Within optB88-vdW//r²SCAN+rVV10, (2,4-dimethylpentadienyl)(ethylcyclopentadienyl)ruthenium adsorbed on a full inhibitor layer of 3-hexyne (bound by hexyne → C6H9* + ½ H2; 2.7 per nm²), less one molecule per cell, on bare Cu(111) (1.48 nm² cell) (remark: not checked against measurements) is found to have an adsorption energy of the intact molecule, negative when bound of -1.11 eV.